Simulation summary

Task: estimate the PBEsol result for MgBeGe2P4 (I-4) (on the lattice of MgBeSi2P4) (remark: without LO-TO splitting).
Answer: top optical phonon 574 cm⁻¹

Task: estimate the PBEsol result for Hg4SSe2Te (P-4m2) (remark: without LO-TO splitting).
Answer: top optical phonon 222 cm⁻¹

Q: What does r²SCAN give for AgZn4Al2 intermetallic (C2/m) (remark: without LO-TO splitting)?
A: The top optical phonon is 508 cm⁻¹.

Q: What does PBEsol give for Hg3ZnSe4 (mercury zinc selenide) (R3m) (+2% biaxial strain in (11-20), no Poisson relaxation) (remark: without LO-TO splitting)?
A: The top optical phonon is 200 cm⁻¹.

Q: What does r²SCAN+rVV10 give for Sn2PbGeSe2Te2 (Pm) (-1.6% equibiaxial strain in (001)) (remark: without LO-TO splitting)?
A: The top optical phonon is 196 cm⁻¹.

Q: What does PBEsol give for CaHfN2 (calcium hafnium nitride) (P4/nmm) (remark: without LO-TO splitting)?
A: The top optical phonon is 756 cm⁻¹.

Task: estimate the r²SCAN result for ZnYScSSe3 (P1) (lattice parameters set to ZnScInSSe3 values) (remark: without LO-TO splitting).
Answer: top optical phonon 345 cm⁻¹

Task: estimate the PET-OMAD-S (machine-learned potential) result for GaAl3P3N (Pmm2) (remark: without LO-TO splitting).
Answer: top optical phonon 519 cm⁻¹